First-principles data

With DFT (r2SCAN), we obtain for Sc3RhCo2 (I4/mmm) (pressurized to 3 GPa) a volumetric strain of -2.495 %.
Calculations on In2Ga5PSb6 (R3m) (pressurized to 1 GPa) with DFT (r2SCAN) yield a volumetric strain of -1.824 %.
With DFT (r2SCAN), we obtain for Nb5C4N (R-3m) (pressurized to 5 GPa) a volumetric strain of -1.556 %.
With DFT (PBEsol), we obtain for Mn6Si3Ge (R3m) (pressurized to 6 GPa) a volumetric strain of -2.909 %.
With hybrid DFT (HSE06), we obtain for rhombohedral silver bismuth selenide (R-3m) (pressurized to 1.5 GPa) a volumetric strain of -2.422 %.
With DFT (r2SCAN), we obtain for CaNiO2 (P4/mmm) (at 8 GPa) a volumetric strain of -5.441 %.
Calculations on Mo3S2Te4 (P3m1) (pressurized to 4.5 GPa) with r2SCAN+D3(BJ) yield a volumetric strain of -8.015 %.
With hybrid DFT (HSE06), we obtain for Ba3W2O9 (R-3m) (at 1.5 GPa) a volumetric strain of -1.386 %.
Calculations on C38H40Cl6N6O2S2 (P-1) (pressurized to 0.5 GPa) with rVV10 yield a volumetric strain of -3.441 %.
Calculations on Pb3CdSe4 (I4/mmm) (pressurized to 2 GPa) with DFT (r2SCAN) yield a volumetric strain of -3.396 %.
With r2SCAN+D3(BJ), we obtain for C6H16ClN (P31c) (pressurized to 1 GPa) (remark: doubtful: two programs disagree under rVV10) a volumetric strain of -6.150 %.
With DFT (r2SCAN), we obtain for Cd3PtGa3Ge2 (P-62m) (pressurized to 9 GPa) a volumetric strain of -8.535 %.
With DFT (r2SCAN), we obtain for rhodium metal (R-3m) (pressurized to 4.5 GPa) a volumetric strain of -1.531 %.
Calculations on Pb4SnSe2Te3 (R3m) (pressurized to 2 GPa) with hybrid DFT (HSE06) yield a volumetric strain of -3.924 %.
With DFT (PBEsol), we obtain for Y2ScNi9 (R-3m) (at 4.5 GPa) a volumetric strain of -2.724 %.
With DFT (r2SCAN), we obtain for SrAg6As2 (P4/mmm) (pressurized to 6 GPa) a volumetric strain of -6.452 %.